amorphous SiO2 with 4.1×10¹⁴ OH/cm², reaction O-H* + O-SnBr3* → (O)2SnBr2* + HBr (later ligand exchange; following O-H* + SnBr4 → O-SnBr3* + HBr; the grafted Sn is bonded to one O of the surface), lateral cell area of 1.45 nm² / RPBE//r2SCAN+rVV10 (remark: not checked against measurements; one patch of a glass that a learned potential made) / reaction energy to the separated products 1.00 eV / surface reaction energy excluding product desorption 1.10 eV / energy required to desorb the gaseous product -0.10 eV
gas-phase protolysis TaH2Cp2Cl + HCl → TaHCp2Cl2 + H2 / ωB97M-V//ωB97X-D3(BJ) / Eckart transmission coefficient for the highest-energy transition state at 100 °C 1 / Eckart transmission coefficient for the highest-energy transition state at 200 °C 1 / Eckart transmission coefficient for the highest-energy transition state at 300 °C 1 / Eckart transmission coefficient for the highest-energy transition state at 400 °C 1